According to MACE-MPA-0 (machine-learned potential), Mn3CrMo4 [P4/mmm] (+3% isotropic strain within the (001) plane) has an atomic volume of 13.8 A^3/atom.